First-principles data

| Crystal | Symmetry | Case | Method | Remark | Surface energy γ [J/m^2] |
|---|---|---|---|---|---|
| (001) IrBi2 surface | #12 | thickness t = 17.5 Å | PBEsol | - | 0.64 |
| (110) Y5PdAl4 surface | #123 | thickness t = 5.0 Å | r2SCAN+SOC | doubtful: it includes the strain energy of another functional's geometry | 1.12 |
| YCu4 | I4/mmm | (001) surface, 6.7 Å film | HSE06 | doubtful: it includes the strain energy of another functional's geometry | 1.17 |
| (111) Fr2PdBr6 surface | #225 | thickness t = 6.2 Å | BEEF-vdW | doubtful: it includes the strain energy of another functional's geometry | 0.12 |